{"formula": "K5Cl4I", "sg": "P4/mmm", "xc": "GGA-PBE", "volume [Å³/atom]": 35}
{"formula": "SiGe7", "sg": "P-43m", "case": "-0.5% biaxial strain in the (001) plane", "xc": "B3PW91", "theoretical smallest direct gap [eV]": 1.072}
{"formula": "VRuO4", "sg": "Cmmm", "case": "+1% biaxial strain in the (001) plane", "xc": "PBEsol+U", "electronic density of states near the Fermi level (within about 0.2 eV) [states/eV per atom]": 0.570}
{"formula": "IrCo3Si4", "sg": "R3", "xc": "r2SCAN meta-GGA", "volume [Å³/atom]": 11}